{"compound": "hexagonal YSi2", "space_group": "P6/mmm, No. 191", "system": "+3.6% uniaxial strain along [1-100], other dimensions held", "method": "DFT-PBEsol", "remark": "doubtful", "energy relative to the unstrained cell [meV/atom]": 6.244}
{"compound": "orthorhombic Cd3HgO4", "space_group": "Pmmm, No. 47", "system": "+3% uniaxial strain along [010]", "method": "DFT-r2SCAN", "energy relative to the unstrained cell [meV/atom]": 3.517, "uniaxial stress, positive in tension [GPa]": 2.852}
{"compound": "MoPdNi2Ge2", "space_group": "P4mm", "system": "-1.5% uniaxial strain along [001], other dimensions held", "method": "SevenNet-l3i5 (machine-learned potential)", "energy relative to the unstrained cell [meV/atom]": 2.607, "uniaxial stress, positive in tension [GPa]": -4.127}
{"compound": "NiCu3In2", "space_group": "P-3m1", "system": "+1.2% biaxial strain in the (10-10) plane", "method": "MACE-MPA-0 (machine-learned potential)", "energy relative to the unstrained cell [meV/atom]": 1.242, "mean in-plane stress, positive in tension [GPa]": 1.167}
{"compound": "In5As4Sb", "space_group": "I-4", "system": "+1.2% shear strain between [001] and [110]", "method": "GFN1-xTB (tight binding)", "energy relative to the unstrained cell [meV/atom]": 0.213, "shear stress [GPa]": 0.196}
{"compound": "rhombohedral KHBr2", "space_group": "R-3m, No. 166", "system": "-2.4% uniaxial strain along [1-100]", "method": "DFT-r2SCAN", "energy relative to the unstrained cell [meV/atom]": 0.140, "uniaxial stress, positive in tension [GPa]": -0.067}
{"compound": "chalcopyrite MgSiAs2", "space_group": "I-42d, No. 122", "system": "+3% biaxial strain in the (001) plane", "method": "DFT-PBEsol", "energy relative to the unstrained cell [meV/atom]": 7.326, "mean in-plane stress, positive in tension [GPa]": 1.637}
{"compound": "monoclinic SnCd2Cs2Te4", "space_group": "C2/m, No. 12", "system": "-2% uniaxial strain along [100]", "method": "DFT-r2SCAN", "energy relative to the unstrained cell [meV/atom]": 1.739, "uniaxial stress, positive in tension [GPa]": -0.722}
{"compound": "LaYRu2Co2B4", "space_group": "C222", "system": "+1.5% uniaxial strain along [100], other dimensions held", "method": "CHGNet 0.3.0 (machine-learned potential)", "energy relative to the unstrained cell [meV/atom]": 1.534, "uniaxial stress, positive in tension [GPa]": 2.333}
{"compound": "cubic CoMn", "space_group": "Pm-3m, No. 221", "system": "+3.6% biaxial strain in the (110) plane, other dimensions held", "method": "MACE-MPA-0 (machine-learned potential)", "energy relative to the unstrained cell [meV/atom]": 38.36, "mean in-plane stress, positive in tension [GPa]": 13.13}
{"compound": "monoclinic PbSrBa2Se4", "space_group": "P2/m, No. 10", "system": "+2.25% biaxial strain in the (001) plane", "method": "PET-OMat-S (machine-learned potential)", "energy relative to the unstrained cell [meV/atom]": 6.260, "mean in-plane stress, positive in tension [GPa]": 1.293}
{"compound": "ε-SnAg3", "system": "+2% biaxial strain in the (001) plane", "method": "DFT-PBEsol", "remark": "doubtful", "energy relative to the unstrained cell [meV/atom]": 5.375}